Calculated properties

1. CuInSiS₄ in I4̄, No. 82: DFT (r2SCAN) stiffness coefficient c11 68.9 GPa, stiffness coefficient c12 27.0 GPa, stiffness coefficient c13 42.3 GPa, stiffness coefficient c33 68.0 GPa, stiffness coefficient c44 36.3 GPa, stiffness coefficient c66 26.0 GPa
2. YAgMgF₆ in P4₂nm, No. 102: DFT (r2SCAN) stiffness coefficient c11 92.1 GPa, stiffness coefficient c12 73.4 GPa, stiffness coefficient c13 62.3 GPa, stiffness coefficient c33 129 GPa, stiffness coefficient c44 11.4 GPa, stiffness coefficient c66 62.1 GPa
3. ZnInON in Pmc2₁, No. 26: DFT (r2SCAN) stiffness coefficient c44 37.9 GPa, stiffness coefficient c55 42.9 GPa, stiffness coefficient c66 46.3 GPa
4. Cu3TaTe2Se2 in Cmm2: r2SCAN+rVV10 and r2SCAN stiffness coefficient c11 88.5 GPa, stiffness coefficient c12 23.2 GPa, stiffness coefficient c13 22.3 GPa, stiffness coefficient c22 68.5 GPa, stiffness coefficient c23 20.1 GPa, stiffness coefficient c33 76.0 GPa
5. Ba2OS in Pmn21: r2SCAN+rVV10 and r2SCAN stiffness coefficient c44 19.3 GPa, stiffness coefficient c55 18.4 GPa, stiffness coefficient c66 29.2 GPa
6. TaNiGa in F4̄3m, No. 216: DFT (r2SCAN) stiffness coefficient c11 306 GPa, stiffness coefficient c12 121 GPa, stiffness coefficient c44 108 GPa
7. La4Ge3S12 in R3c: DFT (r2SCAN) stiffness coefficient c11 75.3 GPa, stiffness coefficient c12 43.5 GPa, stiffness coefficient c13 35.2 GPa, stiffness coefficient c33 94.5 GPa, stiffness coefficient c44 23.1 GPa, stiffness coefficient c14 2.4 GPa
8. SrTeSe₂ in Pm, No. 6: r2SCAN+rVV10 and r2SCAN stiffness coefficient c11 47.5 GPa, stiffness coefficient c12 15.8 GPa, stiffness coefficient c13 16.9 GPa, stiffness coefficient c22 84.0 GPa, stiffness coefficient c23 30.3 GPa, stiffness coefficient c33 57.2 GPa
9. Zn₄B₆O₁₂Se in I4̄3m, No. 217: DFT (r2SCAN) stiffness coefficient c11 293 GPa, stiffness coefficient c12 140 GPa, stiffness coefficient c44 98.5 GPa
10. LiH2PO3 in Pna21: DFT (r2SCAN) stiffness coefficient c44 14.3 GPa, stiffness coefficient c55 15.9 GPa, stiffness coefficient c66 18.1 GPa
11. Rb₂S₃ in Cmc2₁, No. 36: r2SCAN+rVV10 and r2SCAN stiffness coefficient c11 33.9 GPa, stiffness coefficient c12 17.6 GPa, stiffness coefficient c13 11.5 GPa, stiffness coefficient c22 27.5 GPa, stiffness coefficient c23 12.6 GPa, stiffness coefficient c33 26.0 GPa
12. Ag₂GaBSe₄ in I4̄, No. 82: DFT (r2SCAN) stiffness coefficient c16 0.3 GPa
13. Sr₅OS₄ in I4, No. 79: r2SCAN+rVV10 and r2SCAN stiffness coefficient c11 120 GPa, stiffness coefficient c12 31.4 GPa, stiffness coefficient c13 20.5 GPa, stiffness coefficient c33 110 GPa, stiffness coefficient c44 28.6 GPa, stiffness coefficient c66 39.6 GPa
14. Cu₂ZnSiSe₄ in I4̄, No. 82: DFT (r2SCAN) stiffness coefficient c16 -0.6 GPa
15. AgMg₂InSe₄ in I4̄2m, No. 121: r2SCAN+rVV10 and r2SCAN stiffness coefficient c11 64.4 GPa, stiffness coefficient c12 47.5 GPa, stiffness coefficient c13 46.4 GPa, stiffness coefficient c33 60.4 GPa, stiffness coefficient c44 21.1 GPa, stiffness coefficient c66 21.9 GPa
16. Ag2Ga2Te3S in C2: r2SCAN+rVV10 and r2SCAN stiffness coefficient c11 76.6 GPa, stiffness coefficient c12 45.1 GPa, stiffness coefficient c13 32.6 GPa, stiffness coefficient c22 72.3 GPa, stiffness coefficient c23 43.1 GPa, stiffness coefficient c33 60.4 GPa
17. LaYS₂F₂ in P4mm, No. 99: DFT (r2SCAN) stiffness coefficient c11 172 GPa, stiffness coefficient c12 70.2 GPa, stiffness coefficient c13 77.2 GPa, stiffness coefficient c33 157 GPa, stiffness coefficient c44 49.5 GPa, stiffness coefficient c66 64.1 GPa
18. CuAlSeS in I2₁2₁2₁, No. 24: DFT (r2SCAN) stiffness coefficient c11 106 GPa, stiffness coefficient c12 64.0 GPa, stiffness coefficient c13 66.4 GPa, stiffness coefficient c22 108 GPa, stiffness coefficient c23 66.1 GPa, stiffness coefficient c33 111 GPa
19. MgZnSeS in P3m1: DFT (r2SCAN) stiffness coefficient c11 97.4 GPa, stiffness coefficient c12 49.1 GPa, stiffness coefficient c13 39.7 GPa, stiffness coefficient c33 105 GPa, stiffness coefficient c44 19.2 GPa, stiffness coefficient c14 -1.3 GPa
20. AlAs₃O₉ in Cc, No. 9: DFT (r2SCAN) stiffness coefficient c46 2.7 GPa
21. ordered SnSe₀.₅S₀.₅ in Pmc2₁, No. 26: r2SCAN+rVV10 and r2SCAN stiffness coefficient c44 22.5 GPa, stiffness coefficient c55 22.6 GPa, stiffness coefficient c66 36.3 GPa
22. Mg4Te3S in Pmm2: r2SCAN+rVV10 and r2SCAN stiffness coefficient c44 21.0 GPa, stiffness coefficient c55 20.9 GPa, stiffness coefficient c66 9.3 GPa
23. AgAlGeSe₄ in I4̄, No. 82: r2SCAN+rVV10 and r2SCAN stiffness coefficient c16 -1.0 GPa
24. SbO₂F in Cc, No. 9: DFT (r2SCAN) stiffness coefficient c46 -43.8 GPa